First-principles data

MgAgIn [P$\bar{6}$2m] was studied in r2SCAN, where its imaginary dielectric function ε$_{2}$ (interband only) at 3 eV equals 7.1 and its imaginary dielectric function ε$_{2}$ (interband only) at 5 eV equals 1.9.
Zn$_{2}$InSb$_{2}$ [I4/mmm] was studied in r2SCAN+rVV10, where its maximum ρλ over the transport axes equals 29.8 ×10⁻¹⁶ Ω m².
Within r2SCAN, ScHfNi2Al4 [Amm2] is found to have a shortest Ni–Al distance of 2.40 Å, a shortest Hf–Ni distance of 2.61 Å and a shortest Sc–Ni distance of 2.61 Å.
Within r2SCAN, GdCoH$_{6}$ [R$\bar{3}$m] is found to have a ratio of bulk to shear moduli (K/G) of 1.52, a longitudinal sound velocity of 5.09 km s⁻¹, a transverse sound velocity of 3.01 km s⁻¹, an average speed of sound of 3.33 km s⁻¹, a Debye temperature (Θ$_{D}$) of 507 K and a κ$_{L}$,min of 1.6 W/m-K.
Tl$_{3}$BiSc$_{2}$S$_{6}$ [C2/m] was studied in r2SCAN, where its electron DOS mass m$_{de}$ equals 0.60 mₑ, its effective density of states in the conduction band at 300 K equals 1.2e+19 per cm³, its ΔE to next CB equals 0.91 eV, its effective mass of holes equals 0.41 mₑ, its hole density-of-states effective mass equals 0.46 mₑ and its effective density of states at the valence band edge at 300 K equals 7.8e+18 per cm³.
Within r2SCAN+rVV10, Y$_{4}$SbPSe$_{2}$ [P2/m] is found to have an avg. Bader vol. (Y) of 16.0 Å³, an avg. Bader vol. (Sb) of 38.3 Å³, an avg. Bader vol. (P) of 31.9 Å³ and an avg. Bader vol. (Se) of 32.8 Å³.
Mg$_{8}$Ag [I4/mmm] was studied in r2SCAN, where its orbital-resolved DOS at E$_{F}$ for Ag 4d (eV⁻¹ per Ag atom) equals 0.036.
Mg$_{3}$Pt$_{3}$CuZn$_{2}$ [P$\bar{6}$2m] was studied in r2SCAN, where its bulk modulus B$_{0}$ equals 136 GPa.
Within r2SCAN, Y6As3PS2 [C2/m] is found to have a hyperbolic spectral bandwidth Δ(ħω) of 0.00 eV and an absorptive part ε$_{2}$ of the interband dielectric function averaged from 800 to 2500 nm of 0.95.
Ba2CaAmO6 [P21/c] was studied in r2SCAN, where its ΔH$_{f}$ equals -2.9 eV/atom.
Within r2SCAN, BaPdGa [Pbcm] is found to have an imaginary dielectric function ε$_{2}$ (interband only) at 3 eV of 9.7 and an imaginary dielectric function ε$_{2}$ (interband only) at 5 eV of 4.9.
Within r2SCAN, Ca$_{3}$Ga$_{2}$ [C2/c] is found to have an optical absorption per unit volume of a small spherical particle in water between 400 and 700 nm of 30 μm²/μm³ and an optical absorption per unit volume of a small spherical particle in water between 700 and 1350 nm of 5.5 μm²/μm³.
Cs$_{2}$VTe$_{2}$S [C2/m] was studied in r2SCAN + spin-orbit coupling, where its valence-band spin splitting equals 0.00 meV, its valence-band spin-splitting constant equals 0.00 eV Å, its energy separation of the spin-split conduction bands equals 0.00 meV and its CB spin-splitting coefficient α equals 0.00 eV Å.
Within r2SCAN shifted to the HSE06 gap, AgScSe2 [P-421m] is found to have an ordinary-ray index of refraction at a wavelength of 589 nm of 3.82 and a refractive index along the c axis at 589 nm of 3.86.
CsCeCu$_{2}$Cl$_{8}$ [C2/m] was studied in r2SCAN+U, where its energy above the convex hull equals 98 meV atom⁻¹ and its D$_{calc}$ equals 2.95 g/cm3.
Cs$_{2}$Rb$_{2}$PuO$_{6}$ [C2/m] was studied in r2SCAN, where its energy above the convex hull equals 106 meV atom⁻¹, its energy of cohesion equals 4.06 eV/atom, its D$_{calc}$ equals 5.03 g/cm3 and its energy of formation including the spin-orbit interaction equals -2.030 eV/atom.
YPtAu [I4mm] was studied in r2SCAN, where its avg. Bader vol. (Y) equals 13.7 Å³, its avg. Bader vol. (Pt) equals 23.7 Å³ and its avg. Bader vol. (Au) equals 22.9 Å³.
CaMnO(BO$_{3}$) [Pnma] was studied in HSE06, where its calculated lowest direct bandgap equals 3.55 eV.
The 119Sn Mössbauer spectrum of ScInSn [P2$_{1}$/c] was studied in r2SCAN, where its Sn isomer shift relative to CaSnO$_{3}$ or SnO$_{2}$ equals 2.09 mm/s, its Sn Mössbauer ΔE$_{Q}$ equals 1.57 mm/s, its EFG V$_{zz}$ (Sn) equals -16.6 ×10²¹ V/m² and its η of the EFG at Sn equals 0.95.
Hf$_{6}$AuSn [Pm$\bar{3}$] was studied in r2SCAN, where its modulus of elasticity in shear equals 72.9 GPa, its Young's modulus (Y) equals 183 GPa, its transverse contraction ratio equals 0.26, its D$_{calc}$ equals 13.8 g/cm3, its modulus of hydrostatic compression equals 125 GPa and its elastic anisotropy index Aᵁ equals 0.32.
KNa$_{2}$Sn$_{2}$Cl$_{7}$ [Imm2] was studied in r2SCAN+rVV10, where its avg. Bader vol. (K) equals 23.6 Å³, its avg. Bader vol. (Na) equals 9.3 Å³, its avg. Bader vol. (Sn) equals 22.4 Å³ and its avg. Bader vol. (Cl) equals 34.7 Å³.
Within r2SCAN+U, BiMnTeO$_{6}$ [P2$_{1}$/c] is found to have a magnetization M of 0.0 μB/atom.
Within r2SCAN, CaLa$_{4}$Si$_{3}$O$_{13}$ [P6$_{3}$] is found to have an elastic constant C$_{11}$ of 192 GPa, an elastic constant C$_{12}$ of 79.6 GPa, an elastic constant C$_{13}$ of 81.4 GPa, an elastic constant C$_{33}$ of 232 GPa and an elastic constant C$_{44}$ of 47.2 GPa.
Ba2Pt4ZnIn3 [P-4m2] was studied in r2SCAN, where its ΔH$_{f}$ equals -0.8 eV/atom.